DFT results

MgTi2Pd4Zn in R-3m by r2SCAN meta-GGA => theoretical E_gap 0.0 eV
Cs3YF6 in P21/c by HSE06 hybrid DFT => theoretical E_gap 8.3 eV
C14H19BF2O3 in P-1, triclinic by HSE06 hybrid DFT => theoretical E_gap 4.5 eV
LaCo4Zn8 in I4/mmm, tetragonal by r2SCAN meta-GGA => theoretical E_gap 0.0 eV